Simulation summary

compound & space group & system & method & electronic density of states near the Fermi level (within about 0.4 eV) [states/eV per atom] \\
\hline
hexagonal TiS (titanium monosulfide) & P6̄m2, no. 187 & Br substitutional on S (Br_S), 1 in every 18 substituted & PBEsol & 0.342 \\